Computed values

crystal, symmetry, system, method, remark, result
tetragonal AuSnSb2, I-42d, "(110) surface, 9.0 Å thick", GGA-PBEsol, -, E_surf 0.42 J/m2
VCo2Si3, R3m, "(11-20) surface, 7.5 Å film", optB86b-vdW, doubtful: it includes the strain energy of another functional's geometry, E_surf 2.37 J/m2
orthorhombic MgCdZnSe3, Imm2, "neutral hydrogen interstitial defect, 30-atom simulation cell", GGA-PBEsol, -, total spin moment per cell 1 μB; largest on-site spin moment 0.406 μB
monoclinic La2YLuO6, P21/c, "neutral lutetium antisite on the yttrium site, 40-atom supercell, referenced to the pure elements", r²SCAN+D3(BJ), -, formation enthalpy -0.08 eV